r2SCAN+rVV10 run on Mg-doped tetragonal (P42/nmc) Hf0.25Zr0.75O2 with Mg on 3.12% of cation sites and compensating vacancies on 1.56% of O sites, stress-free, one quasi-random Zr24Hf7MgO63 cell (remark: not checked against measurements) finished: bulk modulus (Voigt–Reuss–Hill average) = 183 GPa, arithmetic mean of the Voigt and Reuss shear moduli = 65 GPa
DFT-r2SCAN run on rhombohedral LaAlO3 (R-3c), silicon–vacancy complex (Si_Al–V_O), in its lowest form at each charge (remark: the pair may not be bound; not checked against measurements) finished: (+3/+2) triple donor level above the valence band = 2.72 eV
r2SCAN+rVV10 run on β-Si3N4(0001) with NH2 and NH coverages of 6.0 and 6.0 nm⁻², etch step (*N)SiF3 + H2S(g) → *NH + SiF3(SH)(g) (H2S breaking the last Si-N back bond; once the site has reacted with 2 HF; the site also has a dative bond), 1.50 nm² cell (remark: the reference surface relaxed to a lower form) finished: vacuum-referenced highest occupied eigenvalue of the slab prior to the step = -4.98 eV, lowest unoccupied level of the slab relative to the vacuum level before reaction = -0.92 eV
rev-vdW-DF2 run on surface step Zr(CH3)2* + H* → Zr(CH3)* + CH4* on the Al-terminated (110) surface of D0_23 ZrAl3 (remark: the saddle is only one stage's, and another may be higher; DFT didn't follow the whole path) finished: TS Zr···C distance (bond cleavage) = 2.37 angstrom, C-H bond length in the transition state (forming bond) = 1.59 angstrom, rigid-slab imaginary frequency at the first-order saddle point, given as a positive number = 1019 cm-1, net atomic Bader charges summed over the adsorbate in the transition state = -0.26 e, ZPE correction to the forward barrier = -0.02 eV
r2SCAN+rVV10 run on bare GaN(10-10), surface N atom (bonded to 3 Ga, and to C of the adsorbate; 0.1 Å below the adsorbate-free surface's top heavy atom) beside intact adsorbed CoCp(CO)2, coverage 1.01 per nm² finished: length of the shortest nitrogen–gallium bond = 1.97 angstrom, length of the longest nitrogen–gallium bond = 2.00 angstrom, nitrogen–carbon bond distance to the adsorbate = 1.38 angstrom
rev-vdW-DF2 run on SiHI2 adsorbed on the CH3-precovered Si-terminated NbSi2(10-12) surface (7.8 CH3/nm²), 1.53 nm² cell (remark: this method missed its lab check on clean surfaces; the surface itself rearranges; the layer rearranges into a higher form than its reference, and a lower one may exist; an adsorbate has partly split; may include a further rebuilding of the surface) finished: reaction energy to form it from the gases HI, SiH4 and H2 = -1.74 eV
DFT-r2SCAN run on SiC (F-43m), in shear on (110) along [001], other stresses relaxed (remark: not checked against measurements) finished: γ_eng at τ_peak = 26.2 %
transition-state theory on PBEsol with r2SCAN+rVV10's prefactor run on one Ta adatom at the triangular-microfaceted B step of the Ir(111) surface (remark: the same calculation in r2SCAN+rVV10 missed its lab check on barriers) finished: k_hop,down per path (T = 25 °C) = 2.5e-05 s⁻¹, k_hop,down per path (T = 100 °C) = 0.065 s⁻¹, k_hop,down per path (T = 250 °C) = 530 s⁻¹, k_hop,down per path (T = 400 °C) = 77000 s⁻¹
DFT-r2SCAN run on amorphous 4:1:1 indium-gallium-zinc oxide, O atom (bonded to 2 In and 1 Ga; 2.45 Å from the defect) at interstitial H (charge -1; as H on metal; nearest metals Ga at 1.6 Å, Zn at 1.8 Å, In at 2.5 Å, Zn at 2.7 Å and Ga at 3.1 Å) (remark: such values missed their lab check; a learned potential made the glass; usually not the lowest form at this charge; includes a lasting rearrangement of the glass) finished: oxygen-17 quadrupolar coupling C_Q = 5.09 MHz, η (EFG) = 0.41
HSE06-D3(BJ)//r2SCAN+rVV10 run on GaF3(01-12) (6-fold coordinated site), reaction Ga(NMe2)* + F* + Ga(NMe2)3(g) → Ga(NMe2)2* + GaF(NMe2)2(g) at a top Ga atom (originally bonded to 6 F), 2.01 nm² cell (remark: not checked against measurements; a state may be metastable) finished: reaction energy for uptake of the ligand = -0.28 eV
DFT-HSE06 run on F_O defect in a-In-Ga-Zn-O with a cation ratio of In:Ga:Zn = 10:1:1, mean over 3 sites with 4 In around the replaced O (remark: a learned potential made the glass; not checked against measurements; the sites that gave a value needn't be typical; some of the neutral vacancies are shallow in r2SCAN, and may ionise in a larger cell) finished: Fermi level, counted upwards from the conduction band minimum, at which the ion takes two electrons and parts into a neutral O vacancy and a distant ion (charge +1) = 0.87 eV
DLPNO-CCSD(T)/CBS//B3LYP-D4 plus ωB97M-V/SMD solvation run on aqueous-phase rupture of the Si-H bond of the Si model Si(SiH3)F2-H by F⁻ accompanied by NH4⁺, 3 further explicit waters, etchant at 1 mol/L, its parts already together, associative path (remark: this method missed its lab check) finished: Δ‡G at 25 °C (greatest increase from the reactants or any preceding local minimum, counting those off the path) = 99.1 kJ/mol, log10 of the Eyring rate constant per bond (s⁻¹) at 25 °C and 1 M preassociated etchant = -4.6